{"compound": "RhNb", "space_group": "P4/mmm, #123", "method": "LDA", "DOS within ~0.2 eV of E_F [states/eV per atom]": 0.805, "average Fermi velocity [10⁵ m/s]": 6.201}
{"compound": "BiSc2Se", "space_group": "R3m, #160", "method": "HSE06", "DOS within ~0.2 eV of E_F [states/eV per atom]": 0.439, "average Fermi velocity [10⁵ m/s]": 4.486}
{"compound": "AgPdV2", "space_group": "P4/mmm, #123", "method": "r2SCAN+SOC", "DOS within ~0.2 eV of E_F [states/eV per atom]": 0.938, "average Fermi velocity [10⁵ m/s]": 3.013}
{"compound": "Cr2NbZrGe2", "space_group": "P4mm, #99", "method": "r2SCAN", "DOS within ~0.2 eV of E_F [states/eV per atom]": 0.929, "spin polarization ratio near the Fermi energy [%]": 48.72, "highest spin moment of any atom [Bohr magnetons]": 1.041}
{"compound": "Pb2Se3", "space_group": "R-3c, #167", "system": "+1% biaxial strain in the (0001) plane", "method": "HSE06", "DOS within ~0.2 eV of E_F [states/eV per atom]": 0.647}
{"compound": "Hg2Pb3S4Te", "space_group": "R3m, #160", "method": "SCAN", "DOS within ~0.2 eV of E_F [states/eV per atom]": 0.089}
{"compound": "RuTi4", "space_group": "I4/m, #87", "method": "r2SCAN-L", "DOS within ~0.2 eV of E_F [states/eV per atom]": 1.341}
{"compound": "WHfZr2N4", "space_group": "C2/m, #12", "method": "PBEsol", "DOS within ~0.2 eV of E_F [states/eV per atom]": 0.259}
{"compound": "KBiNb2O6", "space_group": "I-42m", "method": "LDA", "DOS within ~0.2 eV of E_F [states/eV per atom]": 0.317}
{"compound": "simple cubic elemental phosphorus", "system": "at 5 GPa", "method": "SCAN+rVV10", "DOS within ~0.2 eV of E_F [states/eV per atom]": 0.279, "average Fermi velocity [10⁵ m/s]": 16.80}
{"compound": "Pt2Hf", "space_group": "I4/mmm, #139", "method": "HSE06", "DOS within ~0.2 eV of E_F [states/eV per atom]": 0.417, "average Fermi velocity [10⁵ m/s]": 5.401}
{"compound": "AuSi4Sb2", "space_group": "C2/m, #12", "system": "+2% biaxial strain in the (001) plane, other dimensions held", "method": "r2SCAN+SOC", "DOS within ~0.2 eV of E_F [states/eV per atom]": 0.333}
{"compound": "Al2CoRh", "space_group": "Fm-3m, #225", "method": "PBEsol", "DOS within ~0.2 eV of E_F [states/eV per atom]": 0.394, "average Fermi velocity [10⁵ m/s]": 3.858, "Voigt–Reuss–Hill shear modulus [GPa]": 101.0, "aggregate Young's modulus Y (VRH) [GPa]": 259.6, "elastic stiffness coefficient c11 [GPa]": 296.8, "elastic stiffness coefficient c12 [GPa]": 153.9}
{"compound": "ordered Hf0.25Zr0.75Sb0.5P0.5", "space_group": "P3m1, #156", "method": "r2SCAN+SOC", "DOS within ~0.2 eV of E_F [states/eV per atom]": 0.235}
{"compound": "InAlPSb", "space_group": "P21/m", "method": "PBEsol", "DOS within ~0.2 eV of E_F [states/eV per atom]": 0.295}
{"compound": "Li3BiTe4", "space_group": "I4/mmm", "method": "MS2", "DOS within ~0.2 eV of E_F [states/eV per atom]": 0.875}